Computed values

[r2SCAN+rVV10] aminated m-HfO2(001) (bridging NH2: 3.8 nm⁻², bridging OH: 3.8 nm⁻²), band of the O-H stretch of hydrogen-bonded OH bonded to two Hf (the higher in wavenumber of 2 such; one mode per cell) at the reacting site after the step N-H* + HfCl4 → N-HfCl3* + HCl, 1.1 nm² supercell (remark: the product may have lower forms): average length of the stretching bonds = 1.003 Å, bond-projected interatomic force constant in Cartesian coordinates = 30.8 eV/Å², length of the H···O hydrogen bond = 1.66 Å
[rev-vdW-DF2] amorphous SiO2 with a surface OH density of 4.1 nm⁻², band of the Hf-N stretch of N bonded to two C and Hf (mixed with the N-C stretch of CH3 bonded to N; the lower in wavenumber of 2 such; one mode per cell) at the reacting site before the step O-H* + (O)2Hf(NEtMe)2* → (O)3Hf(NEtMe)* + HNEtMe (earlier: Hf(NEtMe)4 binds at O-H and loses NEtMe as HNEtMe, then the grafted group loses NEtMe as HNEtMe to another O-H), 1.5 nm² supercell (remark: one small patch, and a learned potential made the glass): average length of the stretching bonds = 2.027 Å